Calculated properties

GGA-PBEsol gives a (0001)-oriented surface of rhombohedral ordered Si0.5Sn0.5 in R-3m (20.6 Å slab, dangling bonds saturated with H) an ionization potential of 4.49 eV.
rSCAN predicts that a sheet of monoclinic ordered W0.5Mo0.5Se2 in C2/m (2L) has an ionization potential of 5.30 eV.